Q: What does DFT-HSE06 give for the (10-17) surface of Ca4MgSe5 (space group R-3m) (ending in half a plane of Se over Ca, Se, Ca, Se and Mg, from the bulk band edges)?
A: The ionization energy is 5.43 eV.

Q: What does DFT-r2SCAN give for a (100)-oriented perovskite praseodymium gallate surface (2 O termination above Pr, from the bulk band edges) (remark: 4f levels left out)?
A: The electron affinity χ is 2.38 eV.

Task: estimate the DFT-HSE06 result for a (310)-oriented GaCu$_{2}$LaSr$_{2}$O$_{7}$ surface (space group Ima2) (Cu termination above Sr, from the bulk band edges).
Answer: ionization energy 5.09 eV

Task: estimate the DFT-r2SCAN result for a (011)-oriented Ag$_{3}$NaO$_{2}$ surface (space group Ibam) (half a layer of Na termination above O).
Answer: unoccupied surface-state position below the conduction band edge 0.26 eV and azimuthally averaged tensile surface stress 1.1 N/m